Computed values

MS-PBEl predicts that C₇H₁₀O₅ in P2₁ (at a pressure of 6 GPa) (remark: doubtful) has a hole mass (harmonic mean over directions) of 6.634 m_e. r2SCAN gives Sn₄CdTe₅ in I4 (in the unit cell of Sn₄GeTe₅) a theoretical band gap of 0.0 eV. PBEsol predicts that LiZnInSe3 in Cm has a lowest optical phonon at the zone centre (negative if imaginary) of 54.04 cm⁻¹. r2SCAN gives L10 TiAl (+0.5% [001] uniaxial strain) a lattice constant a of 2.808 Å, a lattice constant c of 4.082 Å, a density of 3.862 g/cm³, a mean distance to the nearest neighbour of 2.808 Å, a shortest distance from Al to its first shell of neighbours of 2.808 Å and a longest distance from Al to its first shell of neighbours of 2.847 Å. Experiment gives TiAl (tetragonal P4/mmm) a = 2.826, c = 4.074 Å (phase in multiphase Dy-doped Ti-Al alloy, XRD Rietveld refinement). Experiment gives unstrained TiAl (γ, P4/mmm) a density of 3.7 g/cm³. r2SCAN gives Cs₂Rh₂NiS₄ in Cmme ((001)-plane biaxial strain: -0.8%) a volume of 25 Å³/atom. PBE0 predicts that c-BN ((111)-plane biaxial strain: +2%) has a theoretical band gap of 6.5 eV. When unstrained BN (cubic, F-43m) is measured, the band gap is 6.4 eV. vdW-DF-cx predicts that CuSnSb in F-43m (remark: without LO-TO splitting) has a top optical phonon of 118 cm-1. r2SCAN gives ScNbCoSi2 in C2/m a volume of 15 Å³/atom.